crystal  system  theory  Be 2s component of the MO emptied upon vertical ionization [%]  I 5p component of the MO emptied upon vertical ionization [%]  hole-orbital weight outside the occupied free-atom shells (vertical ionization) [%]  hole-orbital RMS radius (vertical ionisation) [Å]
gaseous BeI  name: beryllium monoiodide  ωB97M-V//ωB97X-D3(BJ)  67  16  14  1.7